First-principles data

(Ca, Hf)-codoped w-AlN with Ca on 16.7% and Hf on 16.7% of cation sites, (0001) layer, +3% biaxial strain, one quasi-random Al₃₂Ca₈Hf₈N₄₈ structure, lowest polarization-inversion path found with no constraint on the path, 48 formula units; PBEsol (remark: not checked against measurements); barrier height for polarization switching: 32.8 meV per formula unit